Computed values

r2SCAN ΔSCF on r2SCAN+rVV10 geometries gives a surface Zr atom (bonded to 6 O, and to Cl of the adsorbate; 1.5 Å below the adsorbate-free surface's top heavy atom) beside reacted SiH2Cl2 (split into SiH2 (on O) and 2 × Cl (on Zr)) on hydroxylated monoclinic ZrO₂ (1̄11) facet with 4.5 μ-OH groups per nm² (coverage 0.75 per nm²) (remark: its lab check passed, but had no case like this; other products may be lower; less sure for a transition metal in a compound) a core-level Zr 3d5/2 binding-energy shift (relative to the substrate's own line) of -0.21 eV, an initial-state part of the Zr 3d5/2 shift (relative to the substrate's own line) of -0.27 eV and a final-state (screening) part of the Zr 3d5/2 shift (relative to the substrate's own line) of 0.06 eV.